Calculated properties

| Formula | Functional | Remark | Step-foot adsorption energy, E_ads = E(slab+atom) − E(slab) − E(atom) [eV] |
|---|---|---|---|
| a single In adatom at an A step (with a square microfacet) of Re(0001) | DFT (PBEsol) | the same calculation in r2SCAN+rVV10 missed its lab check on metal adatoms | -4.025 |
| a single Nb adatom at a B step (with a triangular microfacet) of Ru(0001) | RPBE | the same calculation in r2SCAN+rVV10 missed its lab check on metal adatoms | -6.748 |
| single Zr adatom at a close-packed step on the Au(100) surface | r2SCAN+rVV10 | this method missed its lab check on metal adatoms; the adatom is metastable, as it's lower once it enters or rearranges the surface | -5.967 |
| single W adatom at an A step (with a square microfacet) of Os(0001) | RPBE | the same calculation in r2SCAN+rVV10 missed its lab check on metal adatoms | -7.675 |
| isolated Nb adatom at the B-type step (triangular microfacet) on Al(111) | RPBE | the same calculation in r2SCAN+rVV10 missed its lab check on metal adatoms; a lower site may have been missed; the adatom is metastable, as it's lower once it enters or rearranges the surface; the adatom is partly embedded, or the surface buckles under it | -4.954 |
| a single Rh adatom at a B step (with a triangular microfacet) of Pd(111) | RPBE | the same calculation in r2SCAN+rVV10 missed its lab check on metal adatoms; the adatom is metastable, as it's lower once it enters or rearranges the surface; the slab's magnetism may be an artefact | -3.835 |
| single Zr adatom at a close-packed step of fcc Co(100) | RPBE | the same calculation in r2SCAN+rVV10 missed its lab check on metal adatoms | -6.285 |
| isolated Cr adatom at the B-type step (triangular microfacet) on Ag(111) | DFT (PBEsol) | the same calculation in r2SCAN+rVV10 missed its lab check on metal adatoms | -2.774 |
| single Pt adatom at an A step (with a square microfacet) of Ti(0001) | RPBE | the same calculation in r2SCAN+rVV10 missed its lab check on metal adatoms | -7.024 |
| single Ta adatom at an A step (with a square microfacet) of Ni(111) | r2SCAN+rVV10 | this method missed its lab check on metal adatoms; the adatom is metastable, as it's lower once it enters or rearranges the surface | -7.733 |